crystal	space group	theory	result
ZrTe2S6	C2/m	r2SCAN+rVV10	gap slope with pressure -39.8 meV/GPa; theoretical gap slope with log volume 1.02 eV; hydrostatic bulk modulus 25.6 GPa
C26H38N6S2	P-1	r2SCAN+rVV10	gap slope with pressure -72.6 meV/GPa; theoretical gap slope with log volume 0.84 eV; theoretical least direct gap slope with log volume 0.56 eV; hydrostatic bulk modulus 11.6 GPa
BiGa2SbO8	Cmmm	DFT (r2SCAN)	gap slope with pressure 42.8 meV/GPa; theoretical gap slope with log volume -8.17 eV; theoretical least direct gap slope with log volume -8.17 eV; hydrostatic bulk modulus 191 GPa
X2-Sc2SiO5	-	DFT (r2SCAN)	gap slope with pressure 16.4 meV/GPa; theoretical gap slope with log volume -2.07 eV; theoretical least direct gap slope with log volume -2.25 eV; hydrostatic bulk modulus 126 GPa